DFT results

crystal, symmetry, system, functional, electron affinity (EA) [eV]
TlAsTe2(11-20) surface, R3m, t_film = 10.4 Å, HSE03, 3.62